First-principles data

SiHCl$_3$(ads) on TiN(111) with NH termination, one NH on every next nitrogen lattice site, associative (non-dissociative) adsorption at 1.08 nm⁻² by rev-vdW-DF2 (remark: not checked against measurements; an idealized termination) -> adsorption energy (negative if bound) -0.34 eV
P21/c-phase HfO$_2$ doped with tin (6.25% of cations) and containing uncompensated oxygen vacancies (3.12% of oxygen sites), fully relaxed, single Hf$_{30}$Sn$_2$O$_{62}$ SQS by r²SCAN+rVV10 (remark: not checked against measurements) -> Hill bulk modulus 179 GPa, Hill shear modulus 96 GPa
TiN(001)/a-Al$_2$O$_3$/TiN(001) (+5.2 O/nm²), Al atom (bonded to 4 O at 1.78 to 1.80 Å; 3.2 Å into the amorphous Al2O3 from the electrode's outer plane) in a stack by PBEsol ΔSCF on r²SCAN geometries (remark: atoms' shifts narrowly missed their lab check; one small model of the interface; the stack has a lower, rebuilt form; the shift's zero is unsure by a few tenths of an eV; the frozen core made Al's shifts 12% off in test molecules) -> core-level Al 2p binding-energy shift (relative to the mean line 3 to 5.5 Å from the metal in the amorphous Al2O3) -0.23 eV, initial-state part of the Al 2p shift (relative to the mean line 3 to 5.5 Å from the metal in the amorphous Al2O3) -0.07 eV, final-state (screening) part of the Al 2p shift (relative to the mean line 3 to 5.5 Å from the metal in the amorphous Al2O3) -0.16 eV
gaseous WF(NH2), name: amidofluorotungsten by ωB97M-V//ωB97X-D3(BJ) (remark: not checked against measurements) -> anion vertical detachment energy 1.31 eV
the aqueous cleavage of the Si-O bond of Si(OSiH3)(OH)2-OSiH3 (a cluster model of SiO2) by H2PO4⁻, 3 further explicit waters, etchant at 1 mol/L, associative path by ωB97M-V/SMD//B3LYP-D4 (remark: this method missed its lab check; the change with temperature is unreliable) -> Gibbs energy barrier at 80 °C (largest rise from the reactants or any minimum reached first) 68.0 kJ/mol, log10 of the Eyring rate per bond in s⁻¹ (80 °C, 1 mol/L of etchant) 2.8, Gibbs energy barrier at 160 °C (largest rise from the reactants or any minimum reached first) 85.4 kJ/mol, log10 of the Eyring rate per bond in s⁻¹ (160 °C, 1 mol/L of etchant) 2.7
cubic boron arsenide (F$\bar{4}$3m), Y on the B site, charge state 0, off-center Y resembling a vacancy-interstitial pair, defect density 1e20 cm⁻³ by PBEsol (partly with r²SCAN force constants) + T-matrix and Boltzmann transport (remark: the same calculation in r2SCAN missed its lab check; from a small supercell, whose images affect the defect strongly) -> lattice thermal conductivity at 300 K (free paths limited by boundaries to 20 nm) 15.0 W/(m K), lattice thermal conductivity at 300 K (free paths limited by boundaries to 100 nm) 30.6 W/(m K), lattice thermal conductivity at 300 K (free paths limited by boundaries to 1000 nm) 47.4 W/(m K)
Cu_6 cluster supported on a MoTe$_2$ monolayer, lowest-lying isomer found, unreacted with the support by r²SCAN+rVV10 (remark: this method missed its lab check; the program warned about an electronic state) -> energy to detach one atom as an isolated adatom 1.74 eV
one Sb atom on free-standing graphene with a single C vacancy by rev-vdW-DF2 on r²SCAN+rVV10 geometries (remark: the same calculation in r2SCAN+rVV10 missed its lab check) -> binding energy (at its deepest site, against the free atom, positive if bound) 5.20 eV, energy relative to the free atom (at the transition state for passing through) 0.43 eV, energy relative to an adatom on the pristine sheet (at its deepest site) -5.02 eV, energy relative to an adatom on the pristine sheet (at the transition state for passing through) 0.61 eV
palladium(II) bromide (C2/c) by RPBE//rev-vdW-DF2 (remark: not checked against measurements; counts from a falsely ferromagnetic state of an element; has imaginary modes) -> harmonic enthalpy of formation at 298 K (from solid Pd and Br2 gas at 1 bar) -0.307 eV/atom
aqueous half-reaction [Cu(CN)(H2O)4]⁺ + e⁻ ⇌ [Cu(CN)(H2O)3] + H2O, ligand, in any protonation state: cyanide by ωB97M-V/SMD//B3LYP-D4 with no outer waters and a literature proton hydration energy (remark: this method missed its lab check; the method's mean absolute error on like measurements is 0.49 V) -> standard reduction potential vs SHE 0.91 V
Gd_Hf–V_O complex at the 180° (010) domain wall in orthorhombic Pca2_1 Hf$_{0.5}$Zr$_{0.5}$O$_2$, with the tetragonal pattern reversed and the polar layers in register, which is locally Pbca, cations ordered in planes that alternate along c, charge +1, defect at (0, 0, 0) and (0.25, -0.25, -0.25) of the non-polar parent's cell, 3-fold O site, one defect per 53 Å² of wall by LDA on r²SCAN+rVV10 geometries (remark: not checked against measurements; the defect partly reverses its neighbours; the defect changes its form as the wall passes; a layer can be half reversed, so the wall's places are only nominal; the defect's form is only metastable; uncorrected for its images' field, which can attract the wall) -> binding energy to the wall (positive if they attract) -0.052 eV
O-transfer step from adsorbed COOH to the Ru(10$\bar{1}$1) surface, COOH* → COH* + O* by optB88-vdW//rev-vdW-DF2 (remark: not checked against measurements) -> reaction energy (each species adsorbed separately) -0.95 eV
Si(100)(2×1) saturated with one NH$_2$/H pair per dimer (all NH$_2$ on one side of the row), reaction BuSH → SBu* + H* (by S-H scission, opening one of the surface's Si-Si bonds; BuSH = butanethiol), 1.18 nm² supercell by r²SCAN+rVV10 (remark: not checked against measurements) -> reaction energy (from the separated reactants to the adsorbed products) -0.86 eV
pristine W(110) against a methylated amorphous SiO$_2$ model of SiOCH bearing 2.8 Si-CH$_3$ and 1.4 OH groups per nm², initial uptake of tetrakis(dimethylamido)hafnium after the inhibitor trimethoxy(propyl)silane (100 Pa; a full layer wherever it stays), P$_{prec}$ = 10 Pa by transition-state theory on optB88-vdW//r²SCAN+rVV10 (no better than guessing on published processes) (remark: r2SCAN+rVV10 missed its lab check on sticking probabilities; first steps on ideal surfaces, not a film's selectivity; one patch of a glass that a learned potential made; the slab may have a lower form; this approach missed its lab check on selectivity) -> log10 of the uptake rate on W(110) over that on SiOCH (150 °C) -14.8
V + Mn system (two neutral atoms in free space), spin treatment: unrestricted, state: lowest found by scalar-relativistic Hartree-Fock (remark: unlike r2SCAN's) -> net number of unpaired spins (0.2 Å apart) 2, net number of unpaired spins (0.5 Å apart) 4
hydroxylated monoclinic HfO2(-111), with 2.3 terminal OH and 2.3 bridging OH per nm², surface Hf atom (bonded to 6 O, and to Cl of the adsorbate; 1.7 Å below the adsorbate-free surface's top heavy atom) beside reacted SiH3Cl (split into SiH3 (on Hf and O) and Cl (on Hf)), coverage 0.76 per nm² by HSE06 ΔSCF on r²SCAN+rVV10 geometries (remark: its lab check passed, but had no case like this; other products may be lower; less sure for a transition metal in a compound) -> core-level Hf 4f7/2 binding-energy shift (relative to the substrate's own line) 0.10 eV
O vacancy holding two H in amorphous InGaZnO$_4$ by r2SCAN meta-GGA (remark: a learned potential made the glass; not checked against measurements) -> standard deviation over sites of the lowest single-hop barrier (charge 0, from two H on metals to one H on metal and a hydroxyl) 0.34 eV, standard deviation over sites of the lowest single-hop barrier (charge 0, H moves among the metals) 0.44 eV
Ti(CH3NCH2)(N(CH3)2)3 adsorbed on Al-terminated γ-TiAl(110) by r²SCAN+rVV10//rev-vdW-DF2 (remark: the same calculation in rev-vdW-DF2 missed its lab check; the slab's lower magnetic state isn't used) -> formation energy (against Ti(s), CH4(g), NH3(g) and H2(g)) 5.10 eV
bare CaO(100), reaction Ca* + BCl3(g) → [1 B in Ca's place, with 1 Cl adsorbed]* + CaCl2(g) at a top Ca atom (originally bonded to 5 O), 1.37 nm² cell by rev-vdW-DF2//r²SCAN+rVV10 (remark: not checked against measurements) -> reaction energy of the conversion -1.01 eV
Al2O3 on Ga-terminated GaAs(001), Ga atom (bonded to 4 As at 2.45 to 2.47 Å; 9.0 Å into the GaAs from the interface) in a stack by PBEsol ΔSCF on HSE06 geometries (remark: atoms' shifts narrowly missed their lab check; one small model of the interface) -> core-level Ga 2p binding-energy shift (relative to the mean line inside the GaAs) 0.01 eV, initial-state part of the Ga 2p shift (relative to the mean line inside the GaAs) 0.01 eV, final-state (screening) part of the Ga 2p shift (relative to the mean line inside the GaAs) 0.00 eV
non-crystalline In–Ga–Zn oxide with [In]:[Ga]:[Zn] = 3:1:2, Zn atom (bonded to 4 O; 3.54 Å from the defect) at interstitial H (charge -1; as H on metal; nearest metals In at 1.8 Å, Ga at 2.2 Å, Zn at 2.3 Å, In at 3.1 Å and In at 3.3 Å) by r2SCAN meta-GGA (remark: not checked against measurements; a learned potential made the glass; usually not the lowest form at this charge; without the cell's charged background, about 0.2 eV higher per unit of positive charge; with the core hole its sign may differ) -> initial-state Zn 1s binding-energy shift (relative to its element's mean in the defect-free film) -0.28 eV, initial-state Zn 1s binding-energy shift (relative to the same atom without the defect) -0.09 eV
non-crystalline In–Ga–Zn oxide with [In]:[Ga]:[Zn] = 3:1:1, In atom (bonded to 5 O; 3.30 Å from the defect) at interstitial H (charge -1; as H on metal; nearest metals Zn at 1.7 Å, In at 1.9 Å, Zn at 2.3 Å, In at 2.7 Å and In at 3.3 Å) by HSE06 on r²SCAN geometries (remark: such values missed their lab check, which had only other elements; a learned potential made the glass; usually not the lowest form at this charge; includes a lasting rearrangement of the glass) -> quadrupole coupling C_Q of ¹¹⁵In -242 MHz
single-layer WS$_2$ encapsulated by one MoS$_2$ layer on each side in an AbA BaB AbA sequence, registry given bottom first, anions in caps, strained to a shared lattice constant a by DFT-LDA (remark: not checked against measurements) -> valence band maximum relative to the vacuum above -5.452 eV, conduction band minimum relative to the vacuum above -4.477 eV
the reaction SiBrCH3* → SiCH3* + Br* on Si-terminated C54-TiSi2(111) by RPBE//rev-vdW-DF2 (remark: not checked against measurements) -> reaction energy (each species adsorbed separately) 0.10 eV